Calculated properties

Within r2SCAN+rVV10, Zr5S2Se6Te2 (space group #156) is found to have a volume of 26.1 Å³/atom. Within SCAN, ordered CaTe0.25Se0.75 (space group #221) (remark: doubtful: it includes the strain energy of another functional's geometry) is found to have a formation energy of -2.13 eV/atom. ScNiCuZn (space group #216) was studied in PET-OMat-S (machine-learned potential), where its shear modulus (Hill average) equals 27.61 GPa, its Young's modulus (Hill average) equals 76.51 GPa, its elastic constant C11 equals 128.5 GPa, its elastic constant C12 equals 103.1 GPa, its elastic constant C44 equals 46.12 GPa and its Poisson's ratio (Hill average) equals 0.386. RaBi2O6 (space group #162) was studied in PET-MAD-S 1.6 (machine-learned potential), where its elastic constant C44 equals 38.33 GPa, its Poisson's ratio (Hill average) equals 0.268, its longitudinal speed of sound in a polycrystal equals 3.936 km/s, its transverse speed of sound in a polycrystal equals 2.216 km/s and its elastic Debye temperature equals 281.3 K.